Simulation summary

According to CCSD(T)//ωB97X-D3(BJ), the gas-phase dissociative electron attachment e⁻ + Co(SiCl3)(CO) → Co(CO)⁻ + SiCl3 (remark: not checked against measurements) has a thermochemical threshold energy at 0 K of 2.03 eV.

According to r2SCAN ΔSCF, a Ga–La defect pair (Ga<sub>Al</sub>–La<sub>Al</sub>) in sapphire (Al<sub>2</sub>O<sub>3</sub>) (charge 0, atom: Ga with 6 O at 1.88 to 2.07 Å, part of the defect) (remark: such values missed their lab check, which had only other elements) has a core-level Ga 2p binding-energy shift (relative to Ga on Al's site at charge 0) of -0.12 eV, an initial-state part of the Ga 2p shift (relative to Ga on Al's site at charge 0) of -0.11 eV and a final-state (screening) part of the Ga 2p shift (relative to Ga on Al's site at charge 0) of -0.01 eV.

At the DFT-PBEsol level, B4 GaN with 8.33% P occupancy of the anion site (fully relaxed Ga<sub>48</sub>P<sub>4</sub>N<sub>44</sub> supercell, single-domain) (remark: not checked against measurements) shows a piezoelectric constant e33 of 0.69 C/m², a piezoelectric constant e31 of -0.35 C/m², a piezoelectric constant e15 of -0.24 C/m² and a piezoelectric constant e31,f of a clamped film of -0.52 C/m².

At the HISS level, a carbon vacancy near the interface of SiO<sub>2</sub> with the two polar faces of 4H-SiC in model 3 (3.2 Å into the 4H-SiC from interface 2, the C face, (000-1), of 4H-SiC against SiO2, at a site bonded to 4 Si, Fermi level at the VBM of 4H-SiC, against graphite) (remark: one site in one model; the carrier is trapped on other atoms nearby; involves a charge that breaks a bond of the interface's own; not checked against measurements) shows a formation energy (charge -1) of 7.95 eV and a formation energy (charge -2) of 10.92 eV.

At the r2SCAN+rVV10 level, AlN(10-10), with one OH on each top Al and one H on each top N, after replacing 2.2 OH per nm² by Br (0.93 nm² cell) (remark: the starting surface has a lower form) shows a highest occupied level of the slab's upper half (relative to vacuum) of -7.33 eV and a lowest unoccupied level of the slab's upper half (relative to vacuum) of -2.44 eV.

At the DFT (r2SCAN) level, Mg on Zn's site next to Zn on Ga's site in InGaZnO4 (P2/m) (with its cations ordered, net spin 1 μB at charge 0 and 0 μB at charge -1) (remark: this method missed its lab check) shows a transition level above valence band (0/-1) of 0.19 eV and a transition level below conduction band (0/-1) of 1.60 eV.

At the harmonic transition-state theory on r2SCAN+rVV10//rev-vdW-DF2 level, the elementary step TaI<sub>2</sub>* → TaI* + I* on the Al-terminated (110) surface of Al<sub>3</sub>Ta at a preadsorbed Al coverage of 17.2 nm⁻² (surface cell area 1.4 nm²) (remark: the same calculation in rev-vdW-DF2 missed its lab check on clean surfaces' barriers; the surface itself rearranges; an adsorbed state may be short-lived) shows a log10 of the forward rate constant in s⁻¹ (200 °C) of 9.3, a log10 of the forward rate constant in s⁻¹ (300 °C) of 10.0 and a log10 of the forward rate constant in s⁻¹ (400 °C) of 10.6.

At the RPBE//rev-vdW-DF2 level, the reaction ScCp3(g) + 1/2 Si2H6(g) → ScSi(s) + 3 CpH(g) (remark: this method missed its lab check, putting depositions too far uphill) shows an electronic reaction energy of 0.75 eV, a reaction free energy with each gas at 1 bar (200 °C) of -0.31 eV, a reaction free energy with each gas at 1 bar (300 °C) of -0.54 eV and a reaction free energy with each gas at 1 bar (400 °C) of -0.77 eV.

At the r2SCAN on HSE06 geometries level, a Sn–Li defect pair (Sn<sub>Si</sub>–Li<sub>i</sub>) in alpha-quartz SiO<sub>2</sub> (P3<sub>2</sub>21) (charge 0, spin 1/2, about C1 symmetry, nucleus: O with 1 Si at 1.59 Å and 1 Sn at 1.97 Å, 1.97 Å from the atom with the most spin) shows a quadrupole coupling eQVzz/h of ¹⁷O of -4.18 MHz and a net spin on the atom (in its Voronoi cell) of 0.139 electrons.

According to binary-encounter-Bethe (BEB) theory on Hartree-Fock orbitals with an ωB97M-V threshold, gaseous ZnMe(GeH3) (name: (germyl)(methyl)zinc) (remark: this method missed its lab check) has a peak total electron-impact ionization cross section of 10.7 Å².

According to r2SCAN-D4/SMD//B3LYP-D4 with no outer waters, the aqueous conversion of [Fe(C6H5O2)(H2O)4]⁺ (octahedral, quintet, ligand bound by 1 phenolic O and 1 phenolic OH, protonated at coordinated phenolic O) to [Fe(C6H5O2)(H2O)3]⁺ (trigonal bipyramidal, quintet, ligand bound by 1 phenolic O and 1 phenolic OH, protonated at coordinated phenolic O) (balanced by liquid water; ligand, in any protonation state: catecholate) (remark: not checked against measurements) has a standard Gibbs energy change at 25 °C of 13.2 kJ/mol.

At the rev-vdW-DF2 level, S(ads) on the Rh (100) facet (1.7 S/nm², most stable site) (remark: this method missed its lab check on pure metals) shows an adsorption energy (S taken from gaseous H2S minus H2, negative if exothermic) of -2.94 eV.

At the rev-vdW-DF2//r2SCAN+rVV10 level, the reaction Me* → CH2* + H* (ligand's decomposition on a metal; following CH4 → Me* + H) on bare W(110) (1.13 nm² cell) (remark: not checked against measurements) shows a reaction energy of -0.29 eV and a reaction energy (to the product, at the best site found) of -0.40 eV.

According to hybrid DFT (HSE06), V_N with H added near the fully strained Al<sub>0.25</sub>Ga<sub>0.75</sub>N/GaN(0001) interface (1.6 Å into the Al0.25Ga0.75N from interface 2, the N face, (000-1), of GaN against Al0.25Ga0.75N) (remark: one site in one model; not checked against measurements) has a binding energy (positive if bound) relative to interstitial H 5.0 Å into the Al0.25Ga0.75N (Fermi level at the CBM of GaN) of 1.82 eV.

According to r2SCAN+rVV10, the band of the symmetric Hf-O stretch of OH bonded to two Hf (mixed with the Hf-O stretch of OH bonded to Hf; one mode per cell) at the reacting site before the step O-H* + HfCl4 → O-HfCl3* + HCl on amorphous HfO2 with 6.7 OH per nm² (1.2 nm² cell) (remark: one small patch, and a learned potential made the glass; less sure, as it couples to atoms that were held) has a share of the named motion in the band of 52 %.

At the level of a mean-field microkinetic model on r2SCAN+rVV10//rev-vdW-DF2 (worse than guessing on published processes), thermal ALD growth of Ir on Ir(100) with the (η⁵-C5H5)Ir(CO)2 half-cycle followed by the N<sub>2</sub>H<sub>4</sub> half-cycle (doses: 10 Pa for 2 s then 100 Pa for 10 s, with 5 s purges) (remark: this model missed its lab check; the precursor already loosens a ligand as it lands; the model has no sink for the precursor's carbon, so any that stays limits growth) shows a lowest temperature of the ALD window (scanned from 50 to 400 °C) of 350 °C.

According to DD-PBE0 on r2SCAN+rVV10 geometries, (Bi, F) co-doped rutile TiO<sub>2</sub> with 1 Bi replacing Ti and 1 F replacing O in 16 formula units (most stable configuration found, relaxed to zero stress, Fmm2 symmetry) (remark: not checked against measurements; the rutile cell can't hold a distortion that may lower it) has a calculated band gap of 2.59 eV.

According to hybrid DFT (HSE06), substitutional Al on the C site in Si<sub>2</sub>CN<sub>4</sub> (Aea2) (remark: the carriers may be the host's own; the host's gap may be too narrow; not checked against measurements) has a transition level above valence band (0/-1) of 2.15 eV and a transition level below conduction band (0/-1) of 3.63 eV.

According to DFT (r2SCAN), an In atom (bonded to 6 O; 3.57 Å from the defect) at an O vacancy with one H 2.7 Å away (charge -1; as H on metal; the missing O was bonded to 1 In and 3 Zn; the metals nearest to the vacant site are Zn at 1.6 Å, Zn at 1.8 Å, In at 2.0 Å, Zn at 2.2 Å and Zn at 3.1 Å) in amorphous InGaZnO_x (In/Ga/Zn molar ratio 5/1/6) (remark: such values missed their lab check, which had only other elements; a learned potential made the glass; it may ionize in a larger cell; metals trap two of the electrons, and in HSE06 such forms are almost never as stable as charge +1) has a quadrupole coupling C_Q of ¹¹⁵In of 145 MHz and a field-gradient asymmetry η of 0.88.

According to a mean-field microkinetic model on optB88-vdW//rev-vdW-DF2 (worse than guessing on published processes), TiSi<sub>2</sub> thermal ALD using Ti(CH<sub>3</sub>)Cl<sub>3</sub> as the first precursor and SiH<sub>3</sub>Cl as the second, on the Si/Ti-terminated C54-TiSi<sub>2</sub>(131) substrate (a < b < c) (doses: 10 Pa for 2 s then 100 Pa for 10 s, with 5 s purges) (remark: this model missed its lab check; growth from the precursor alone may be false; the model has no sink for the precursor's carbon, so any that stays limits growth; saturation is unsure, as dense layers rebuild the surface; no growth of TiSi2, with solid SiC favoured; that may be false, as this functional puts deposition too far uphill) has a net Si growth per cycle (100 °C) of 0.00 atoms/nm², a net Ti growth per cycle (100 °C) of 0.00 atoms/nm², a net Si growth per cycle (200 °C) of 0.00 atoms/nm², a net Ti growth per cycle (200 °C) of 0.00 atoms/nm², a net Si growth per cycle (300 °C) of 0.00 atoms/nm² and a net Ti growth per cycle (300 °C) of 0.00 atoms/nm².

At the r2SCAN ΔSCF on r2SCAN+rVV10 geometries level, an N atom (in C2H6N; bonded to 2 C, and to 2 Ru of the surface) of the adsorbed product of the step Ta(NMe2)5 → Ta(NMe2)4* + NMe2* on clean Ru(0001) (surface concentration Γ = 0.99 nm⁻²) (remark: not checked against measurements; the product may have lower forms) shows a core-level N 1s binding-energy shift (relative to N bonded to 2 C and Ta in gaseous Ta(NMe2)5, a mean over 5 such atoms, after adding the adsorbate-free surface's work function) of 0.75 eV, an initial-state part of the N 1s shift (relative to N bonded to 2 C and Ta in gaseous Ta(NMe2)5, a mean over 5 such atoms, after adding the adsorbate-free surface's work function) of 3.12 eV and a final-state (screening) part of the N 1s shift (relative to N bonded to 2 C and Ta in gaseous Ta(NMe2)5, a mean over 5 such atoms, after adding the adsorbate-free surface's work function) of -2.37 eV.

According to DFT (LDA), anatase TiO2 with 2 Ga for Ti and 1 O vacancy in 24 formula units (lowest arrangement found, stress-free, space group Pm, the ideal anatase cell's axes a ≤ b) (remark: not checked against measurements; an anion lies between two sites, so this means little; includes local shifts around the defects) has a mean polar displacement of Ti along a of 0.000 Å, a mean polar displacement of Ti along b of 0.025 Å, a mean polar displacement of Ti along c of 0.017 Å and an ionic polarization from formal charges of 5.6 μC/cm².

According to DFT (r2SCAN), a Ga–La defect pair (Ga<sub>Hf</sub>–La<sub>Hf</sub>) in ordered Hf<sub>0.5</sub>Zr<sub>0.5</sub>O<sub>2</sub> (Pc) (polar orthorhombic phase, alternating Hf/Zr (001) layers, charge state -2) has a Bader charge of O (mean over 2 atoms 4.1 Å from the defect's centre) of -1.35 e and a Bader charge of Zr (one atom 4.8 Å from the defect's centre) of 2.67 e.

According to HSE06 on r2SCAN geometries, GaP (space group F-43m) doped with Sn to 1.5×10²¹ cm⁻³ (6.25% substitution of Ga) (regularly spaced neutral dopants, constrained to the pristine r2SCAN cell, no SO coupling) (remark: this method missed its lab check; the sampled k-points may miss some valleys) has a Fermi level above the valence band edge of 2.480 eV, an optical effective mass of the electrons of 0.411 m_e and a unscreened plasma energy of 2.27 eV.